Simulation summary

Calculations on the (110) surface of InGaP2 (Pmn21) (3.6 Å film) with r2SCAN yield an E_surf of 0.8 J m-2.

With LDA, we obtain for the (100) surface of Ga₃AsSb₂ (Imm2) (8.6 Å film) an E_surf of 0.7 J m-2.

With r2SCAN+rVV10, we obtain for the (010) surface of CoLiF₄ (P2₁/c) (9.6 Å film) (remark: not the ground state; doubtful: it includes the strain energy of another functional's geometry) an E_surf of 0.7 J m-2.

With rVV10, we obtain for the (110) surface of NiRuHf₂ (Fm3̄m) (9.1 Å film) (remark: doubtful: it includes the strain energy of another functional's geometry) an E_surf of 1.9 J m-2.

Calculations on the (110) surface of CuFe (P4/mmm) (5.2 Å film) with PBEsol yield an E_surf of 2.2 J m-2.

With r2SCAN, we obtain for the (010) surface of ordered AlAs₀.₇₅Sb₀.₂₅ (Cm) (4.1 Å film) an E_surf of 0.6 J m-2.

Calculations on the (010) surface of TiAs₂ (Pnnm) (3.3 Å film) with r2SCAN (remark: doubtful: it includes the strain energy of another functional's geometry) yield an E_surf of 0.8 J m-2.

With PW91, we obtain for the (111) surface of fcc Pd (9.0 Å film) (remark: doubtful: it includes the strain energy of another functional's geometry) an E_surf of 1.2 J m-2. In the lab, Pd (fcc, Fm-3m) shows a mean surface energy of 2.1 J/m².

With r2SCAN+D3(BJ), we obtain for the (112̄0) surface of AlGaIn₂N₄ (P3m1) (6.7 Å film) (remark: doubtful: it includes the strain energy of another functional's geometry) an E_surf of 1.7 J m-2.

With PBE, we obtain for the (100) surface of ordered Mg₀.₅Zn₀.₅O (C2/m) (6.4 Å film) an E_surf of 0.7 J m-2.

Calculations on the (112̄0) surface of ordered Ga₀.₅Al₀.₅P (R3m) (11.7 Å film) with PET-OMAD-S (machine-learned potential) yield an E_surf of 0.9 J m-2.

With r2SCAN, we obtain for the (110) surface of IrRuSi₂ (P4/mmm) (14.8 Å film) an E_surf of 0.6 J m-2.

Calculations on the (100) surface of ZrGe (Pnma) (14.0 Å film) with PBE (remark: doubtful: it includes the strain energy of another functional's geometry) yield an E_surf of 2.0 J m-2.

With revPBE, we obtain for the (110) surface of NaCl-type NaH (3.4 Å film) an E_surf of 0.3 J m-2.

Calculations on the (112̄0) surface of w-BN (P6₃mc) (5.1 Å film) with CHGNet 0.3.0 (machine-learned potential) yield an E_surf of 1.3 J m-2.

With PET-OMat-S (machine-learned potential), we obtain for the (11-20) surface of Zn2SSe (P3m1) (9.9 Å film) an E_surf of 0.3 J m-2.

Calculations on the (112̄0) surface of ordered Ta₀.₅Nb₀.₅N (P6̄m2) (8.9 Å film) with LDA (remark: doubtful: it includes the strain energy of another functional's geometry) yield an E_surf of 3.3 J m-2.

Calculations on the (0001) surface of β-Sn3N4 (P63/m) (3.5 Å film) with vdW-DF (remark: doubtful: it includes the strain energy of another functional's geometry) yield an E_surf of 0.9 J m-2.

Calculations on the (010) surface of brookite (TiO₂) (4.6 Å film) with MACE-MPA-0 (machine-learned potential) yield an E_surf of 0.6 J m-2. Measurements on TiO2 (brookite, Pbca) find a mean surface energy of 1 J/m² (calorimetry).

Calculations on the (110) surface of ordered Sn₀.₅Si₀.₅O₂ (C222₁) (10.5 Å film) with revPBE+D3(BJ) (remark: doubtful: it includes the strain energy of another functional's geometry) yield an E_surf of 0.6 J m-2.

With LDA, we obtain for the (001) surface of WMo (Imma) (4.5 Å film) (remark: doubtful: it includes the strain energy of another functional's geometry) an E_surf of 3.2 J m-2.

Calculations on the (11-20) surface of AlBAs2 (R3m) (7.4 Å film) with PBEsol yield an E_surf of 0.7 J m-2.

Calculations on the (100) surface of MoP₂ (C2/m) (14.9 Å film) with PBEsol (remark: doubtful: it includes the strain energy of another functional's geometry) yield an E_surf of 1.7 J m-2.

With r2SCAN, we obtain for the (112̄0) surface of AlInNSb (P3m1) (5.8 Å film) an E_surf of 0.4 J m-2.

With r2SCAN, we obtain for the (100) surface of ordered In₀.₅Al₀.₅P (Pmn2₁) (6.0 Å film) an E_surf of 0.8 J m-2.

With rSCAN, we obtain for the (101̄0) surface of GaLiS₂ (P3̄m1) (18.3 Å film) (remark: doubtful: it includes the strain energy of another functional's geometry) an E_surf of 0.5 J m-2.

With r2SCAN+SOC, we obtain for the (010) surface of TiTaSi₂ (Pmc2₁) (10.0 Å film) (remark: doubtful: it includes the strain energy of another functional's geometry) an E_surf of 2.6 J m-2.

With revPBE, we obtain for the (110) surface of CsCl-type SiRu (Pm-3m) (6.2 Å film) (remark: doubtful: it includes the strain energy of another functional's geometry) an E_surf of 1.5 J m-2.

With r2SCAN, we obtain for the (112̄0) surface of ordered AlP₀.₅As₀.₅ (P3m1) (3.9 Å film) (remark: doubtful: it includes the strain energy of another functional's geometry) an E_surf of 0.7 J m-2.

Calculations on the (001) surface of rock-salt SnTe (Fm3̄m) (6.3 Å film) with PET-OMat-S (machine-learned potential) yield an E_surf of 0.1 J m-2.

With PBE, we obtain for the (0001) surface of ilmenite-type TiZnO₃ (18.8 Å film) an E_surf of 0.5 J m-2.

With PBE, we obtain for the (11-20) surface of GaAlO3 (R-3) (4.9 Å film) an E_surf of 1.5 J m-2.